{"formula": "Ba₂CaCr₂O₆", "sg": "I4/mmm", "case": "neutral O monovacancy (next to 1 Cr), 44-site supercell, all Δμ = 0 relative to the elemental phases", "xc": "r2SCAN+rVV10", "remark": "doubtful: it includes the strain energy of another functional's geometry", "ΔEf [eV]": 5.2}
{"formula": "Ba₃SiCl₂", "sg": "Immm", "case": "(100) surface plane, d_slab = 9.4 Å", "xc": "PBEsol", "E_vac − E_VBM [eV]": 1.4}
{"formula": "MgPd₅Te", "sg": "P4/mmm", "case": "I-for-Te substitution, 1 of 4 replaced", "xc": "r2SCAN", "lattice parameter a [Å]": 4.030, "c lattice constant [Å]": 7.370, "mean distance between the dopant and its 8 nearest neighbours [Å]": 2.712, "ΔV_atom/V_atom [%]": 0.767}
{"formula": "GaAl₃B₂As₆", "sg": "P3m1", "case": "Se-for-As substitution (site 3 of 6), 1 of 24 replaced", "xc": "vdW-DF3-opt1", "remark": "doubtful", "substitution energy [eV]": 0.0}
{"formula": "MgVRu₂", "sg": "P4/mmm", "case": "neutral Ru monovacancy, 32-site supercell, all Δμ = 0 relative to the elemental phases", "xc": "HSE06", "remark": "doubtful: it includes the strain energy of another functional's geometry", "ΔEf [eV]": 2.3}
{"formula": "zinc metatitanate (ZnTiO₃)", "sg": "Cmc2₁", "xc": "OFR2", "hole effective mass mh* harmonically averaged over directions [m₀]": 1.766}
{"formula": "double perovskite La₂NiPtO₆", "xc": "r2SCAN", "largest on-site spin moment [Bohr magnetons]": 1.619}
{"formula": "Ti₆Co₅", "sg": "Cmmm", "xc": "PBEsol", "lattice parameter a [Å]": 4.105, "lattice parameter b [Å]": 12.31, "c lattice constant [Å]": 5.829}
{"formula": "Zr₄NiGa", "sg": "P4/mcc", "case": "(101) surface plane, d_slab = 6.1 Å", "xc": "PBEsol", "WF [eV]": 3.7}
{"formula": "Zr4Ir4Fe3Co", "sg": "P2/m", "xc": "PBEsol", "E_form [eV atom⁻¹]": -0.6}
{"formula": "La12Y3In", "sg": "P4/mmm", "case": "neutral La vacancy (site 3 of 5), 32-atom cell", "xc": "r2SCAN", "remark": "doubtful: the cells may differ in a second way, such as a distortion that only some of them made, so their differences needn't come from the stated change", "mean density of states in a window of roughly ±0.4 eV centred on EF [states/eV per atom]": 1.313}
{"formula": "Sc₅Pd₄Si₆", "sg": "C2/m", "xc": "OFR2", "mean density of states in a window of roughly ±0.4 eV centred on EF [states/eV per atom]": 0.320}
{"formula": "Hf₃NiGe₂", "sg": "Pnma", "case": "(100) surface plane, d_slab = 10.6 Å", "xc": "HSE06", "WF [eV]": 4.3}
{"formula": "K2IrBr6", "sg": "C2/m", "case": "neutral Br-on-Ir antisite, 36-atom cell", "xc": "LDA", "mean density of states in a window of roughly ±0.4 eV centred on EF [states/eV per atom]": 0.526, "largest on-site spin moment [Bohr magnetons]": 0.002}
{"formula": "CrPt₃", "sg": "P6₃/mmc", "case": "(0001) surface plane, d_slab = 11.2 Å", "xc": "r2SCAN+rVV10", "theoretical energy gap [eV]": 0.0}
{"formula": "CaAl₂Se₄", "sg": "I422", "case": "(100) surface plane, d_slab = 7.4 Å", "xc": "HSE06", "theoretical energy gap [eV]": 3.9}
{"formula": "Ag₂S₃", "sg": "Fdd2", "case": "(100) surface plane, d_slab = 9.0 Å", "xc": "HISS", "theoretical Eg (direct) [eV]": 2.038}
{"formula": "calcium iridate (CaIrO₃)", "sg": "R3̄", "case": "(0001) surface plane, d_slab = 19.4 Å", "xc": "TASK", "mean density of states in a window of roughly ±0.2 eV centred on EF [states/eV per atom]": 0.274, "spin polarisation near the Fermi level [%]": -86.45, "largest on-site spin moment [Bohr magnetons]": 0.679}
{"formula": "Ti2WAl", "sg": "P4/mmm", "case": "(110) surface, 4.6 Å film", "xc": "HSE06", "mean density of states in a window of roughly ±0.2 eV centred on EF [states/eV per atom]": 0.773}
{"formula": "PdNi2B", "sg": "Cmcm", "xc": "HSE12s", "remark": "doubtful: it relaxed to a cell whose proportions differ from the given one's by over 8%", "mean density of states in a window of roughly ±0.4 eV centred on EF [states/eV per atom]": 0.326}
{"formula": "Nb₂Mn₂FeAl", "sg": "Cmcm", "xc": "MS1", "remark": "doubtful: it includes the strain energy of another functional's geometry", "E_form [eV atom⁻¹]": -0.2}
{"formula": "trimanganese silicide (Mn₃Si)", "sg": "R3̄m", "xc": "SOGGA11", "mean density of states in a window of roughly ±0.4 eV centred on EF [states/eV per atom]": 1.327, "spin polarisation near the Fermi level [%]": 47.62, "largest on-site spin moment [Bohr magnetons]": 1.626, "lab value": "Mn3Si (DO3, Fm-3m): ordered moment = 1.7 μB (for Mn, B site, neutron diffraction)"}
{"formula": "Mo₂CoNiSi₂", "sg": "R3m", "case": "Sb-for-Si substitution (4-fold site), 1 of 8 replaced", "xc": "HISS", "remark": "doubtful: the k-mesh, or the interpolation on it, may be too coarse", "mean density of states in a window of roughly ±0.4 eV centred on EF [states/eV per atom]": 0.561}
{"formula": "SrMg9Y2", "sg": "C2/m", "case": "Ca substituting for Mg (site 2 of 3), 1 in 27", "xc": "optB88-vdW", "remark": "doubtful: it includes the strain energy of another functional's geometry", "substitution energy [eV]": 0.4}
{"formula": "Ti₃Cu₄", "sg": "I4/mmm", "case": "Sc-for-Ti substitution (10-fold site), 1 of 15 replaced", "xc": "r2SCAN", "mean density of states in a window of roughly ±0.4 eV centred on EF [states/eV per atom]": 0.494, "spin polarisation near the Fermi level [%]": 5.32, "total spin moment ms of the cell [Bohr magnetons]": 1.639, "largest on-site spin moment [Bohr magnetons]": 0.356}
{"formula": "Ti2W3C2N3", "sg": "P3m1", "case": "F substituting for C (next to 6 W), 1 in 8", "xc": "r2SCAN+rVV10", "mean density of states in a window of roughly ±0.4 eV centred on EF [states/eV per atom]": 0.374, "spin polarisation near the Fermi level [%]": -6.14, "total spin moment ms of the cell [Bohr magnetons]": 5.538, "largest on-site spin moment [Bohr magnetons]": 0.487}
{"formula": "AuCu₇Sn₈", "sg": "P3̄m1", "case": "neutral Sn monovacancy (site 2 of 4), 48-site supercell, all Δμ = 0 relative to the elemental phases", "xc": "r2SCAN", "ΔEf [eV]": 1.5}
{"formula": "anti-B-sesquioxide-type magnesium nitride", "case": "neutral Mg monovacancy (site 4 of 5), Mg-rich limit, 45-atom supercell", "xc": "PET-OMat-S+D3(BJ) (machine-learned potential)", "ΔEf [eV]": 4.4}
{"formula": "Ti₄AgZn", "sg": "P4/mmm", "xc": "SevenNet-l3i5 (machine-learned potential)", "lowest optical-branch frequency at the BZ center (negative for an imaginary mode) [cm-1]": 73.97}
{"formula": "Pd3B2", "sg": "R-3c", "xc": "r2SCAN", "V/N [Å³/atom]": 12}
{"formula": "RuPtNi₂", "sg": "P4/mmm", "case": "(110) surface plane, d_slab = 11.2 Å", "xc": "r2SCAN", "mean density of states in a window of roughly ±0.2 eV centred on EF [states/eV per atom]": 1.188}
{"formula": "Ca4CdAg3", "sg": "Im-3m", "xc": "MS-B86bl", "remark": "doubtful: it includes the strain energy of another functional's geometry", "E_form [eV atom⁻¹]": -0.3}